Calculated properties

Crystal	Space group	Functional	Permittivity at 633 nm (ε1)	Permittivity at 633 nm (ε2)
Ba2PdZn6Al	R-3m, rhombohedral	r²SCAN	-6.8	17
Sr2ScPd7P3	I-4m2, tetragonal	r²SCAN	-2.0	18
Mg8PtGe2	C2/m, monoclinic	r²SCAN	2.7	29
Sc5Ni2As	I4/mcm	r²SCAN	-2.4	15
Nb3Ru4Al	P4/mmm, tetragonal	r²SCAN	13	28
In4Sn	C2/m, monoclinic	r²SCAN	-42	19
Sr2Pt4In3Bi	P-4m2, tetragonal	r²SCAN	-11	12
Bi3Se2S2	C2/m, monoclinic	r²SCAN+rVV10	15	7.2
Ta2PtS5	Cmcm, orthorhombic	r²SCAN+rVV10	10	6.4
VCrMn	P4mm, tetragonal	r²SCAN	4.6	22
B2 TmIn	-	r²SCAN	-4.4	27
La2NiPdSb2	P-6m2, hexagonal	r²SCAN	3.1	17
Nb4CrRu3	P4/mmm, tetragonal	r²SCAN	2.6	34
CaNiSn	Pnma, orthorhombic	r²SCAN	0.66	9.8
Mn2VGa	Fm-3m, cubic	r²SCAN	4.1	17
La2Au3Ge	Fmmm, orthorhombic	r²SCAN	-2.0	14
Sc5Rh4Cu	P4/mmm, tetragonal	r²SCAN	-6.1	8.5
AgAuSe	C2/m	r²SCAN	14	5.7
Mg2CuGa	P2_1/m, monoclinic	r²SCAN	-12	26
BaPtInSn2	Imm2	r²SCAN	-1.5	18
Sr2In3Bi2	C2/m, monoclinic	r²SCAN+rVV10	-3.0	20
Ru2SiB2	I4/mmm, tetragonal	r²SCAN	17	9.1
Ba2NiRhZn6	R-3m, rhombohedral	r²SCAN	3.7	17
TiCuP	Pnma, orthorhombic	r²SCAN	1.3	15